{"formula": "Pd3Au2Zn2", "sg": "C2/m, monoclinic", "xc": "r2SCAN meta-GGA", "plasma frequency [eV]": 6.26, "rms Fermi velocity [×10⁵ m/s]": 8.11, "resistivity times mean free path [×10⁻¹⁶ Ω m²]": 10.6, "lowest plasma frequency [eV]": 5.72, "highest plasma frequency [eV]": 6.59, "resistivity times mean free path along best axis [×10⁻¹⁶ Ω m²]": 9.71}
{"formula": "K4IrO4", "sg": "C2/m, monoclinic", "xc": "r2SCAN meta-GGA", "mean Bader charge (K) [e]": 0.82, "mean Bader charge (Ir) [e]": 1.35, "mean Bader charge (O) [e]": -1.16}
{"formula": "SrMgGe2O6", "sg": "C2/c", "xc": "r2SCAN meta-GGA", "energy above hull [meV/atom]": 112, "cohesive energy [eV/atom]": 5.17, "density [g/cm³]": 4.04}
{"formula": "BiP5", "sg": "P21/m", "xc": "r2SCAN meta-GGA", "remark": "metallic, and in good metals electrons carry most of the heat", "bulk over shear modulus": 1.49, "longitudinal sound speed [km/s]": 4.42, "transverse sound speed [km/s]": 2.63, "mean sound speed [km/s]": 2.91, "Debye temperature [K]": 308, "minimum lattice thermal conductivity [W/(m K)]": 0.68}